A Ga atom (bonded to 4 O; 2.79 Å from the defect) at an O vacancy holding one H (charge -1; as H on metal; the missing O was bonded to 1 In, 1 Ga and 1 Zn; nearest metals Ga at 1.8 Å, Zn at 1.9 Å, In at 2.6 Å, Ga at 2.8 Å and Ga at 3.4 Å) in amorphous InGaZnO4 of low density (5.53 g/cm³) was studied in HSE06 on r2SCAN geometries (remark: such values missed their lab check; a learned potential made the glass; metals trap two of the electrons, and in HSE06 such forms are almost never as stable as charge +1), where its nuclear quadrupole coupling constant C_Q of ⁷¹Ga equals -16.8 MHz.